compound; case; functional; remark; ¹⁷O C_Q [MHz]; asymmetry ηQ of the quadrupole coupling tensor
a-InGaZnO4 cooled at a rate of 270 × 10¹² K/s; "O atom (bonded to 1 In, 1 Ga and 1 Zn; to 2 In, 1 Ga and 1 Zn without the defect; 2.96 Å from the defect) at an O vacancy (charge +2; the missing O was bonded to 1 In and 3 Zn; nearest metals Zn at 1.9 Å, Zn at 2.1 Å, In at 2.6 Å, Zn at 2.9 Å and Ga at 3.3 Å)"; r²SCAN; "such values missed their lab check; a learned potential made the glass; includes a lasting rearrangement of the glass; the sign means little, as η is near 1"; -2.11; 0.97